Task: estimate the DFT (PBEsol) result for In4N2PAs [I-4] (+3% biaxial strain in the (001) plane, other dimensions held) (remark: without LO-TO splitting).
Answer: maximum zone-center phonon frequency (no LO-TO splitting) 453 cm-1

Q: What does SG4 give for tetragonal Mg-Sc-Cu compound Mg2ScCu3 [P4/mmm] (remark: without LO-TO splitting)?
A: The maximum zone-center phonon frequency (no LO-TO splitting) is 269 cm-1.

Task: estimate the r2SCAN+D3(BJ)-ATM result for orthorhombic InAl3As4 (indium aluminum arsenide) [Pmm2] (remark: without LO-TO splitting).
Answer: maximum zone-center phonon frequency (no LO-TO splitting) 382 cm-1

Task: estimate the DFT (PBEsol) result for Zr2CN [R-3m] (remark: without LO-TO splitting).
Answer: maximum zone-center phonon frequency (no LO-TO splitting) 632 cm-1

Q: What does HSE06+D3(BJ) give for rhombohedral InGaS2 (indium gallium sulfide) [R3m] (remark: without LO-TO splitting)?
A: The maximum zone-center phonon frequency (no LO-TO splitting) is 350 cm-1.

Task: estimate the DFT (PBEsol) result for tetragonal Ga2At3 [I41/amd] ((110) plane strained biaxially by +1.5%) (remark: without LO-TO splitting).
Answer: maximum zone-center phonon frequency (no LO-TO splitting) 121 cm-1

Q: What does hybrid DFT (HSE06) give for tetragonal Cs2ZnF5 (cesium zinc fluoride) [P4/mmm] (remark: without LO-TO splitting)?
A: The maximum zone-center phonon frequency (no LO-TO splitting) is 470 cm-1.

Task: estimate the DFT (PBEsol) result for orthorhombic InGa2AlSb4 (indium gallium aluminum antimonide) [Pmm2] (remark: without LO-TO splitting).
Answer: maximum zone-center phonon frequency (no LO-TO splitting) 320 cm-1

Q: What does DFT (r2SCAN) give for orthorhombic La2BiSb2 (lanthanum bismuth antimonide) [Immm] (remark: without LO-TO splitting)?
A: The maximum zone-center phonon frequency (no LO-TO splitting) is 141 cm-1.

Q: What does MACE-MPA-0 (machine-learned potential) give for tetragonal BaMn2Sb2 (barium manganese antimonide) [I4/mmm] (under uniaxial strain of +1% in the [100] direction) (remark: not the ground state; without LO-TO splitting)?
A: The maximum zone-center phonon frequency (no LO-TO splitting) is 166 cm-1.

Task: estimate the DFT (PBEsol) result for cubic Hf8CN [Fm-3m] (remark: without LO-TO splitting).
Answer: maximum zone-center phonon frequency (no LO-TO splitting) 564 cm-1

Task: estimate the DFT (PBEsol) result for tetragonal Ni-Rh-Al compound NiRh4Al5 [P4/m] (remark: without LO-TO splitting).
Answer: maximum zone-center phonon frequency (no LO-TO splitting) 381 cm-1

Q: What does Stillinger-Weber (force field) give for Cd2Hg2ZnS5 [R3m] (-0.75% biaxial strain in the (0001) plane) (remark: without LO-TO splitting)?
A: The maximum zone-center phonon frequency (no LO-TO splitting) is 442 cm-1.

Task: estimate the DFT (r2SCAN) result for tetragonal Ag2TeI4 [I4/m] ((100) plane strained biaxially by -1.6%) (remark: without LO-TO splitting).
Answer: maximum zone-center phonon frequency (no LO-TO splitting) 136 cm-1

Q: What does MACE-MPA-0 (machine-learned potential) give for Cu3Au-type Pt3Sn (biaxially strained by +1% in the (111) plane, cell otherwise fixed) (remark: without LO-TO splitting)?
A: The maximum zone-center phonon frequency (no LO-TO splitting) is 150 cm-1.

Task: estimate the DFT (PBEsol) result for cubic perovskite rubidium magnesium chloride ((110) plane strained biaxially by -0.5%) (remark: without LO-TO splitting).
Answer: maximum zone-center phonon frequency (no LO-TO splitting) 288 cm-1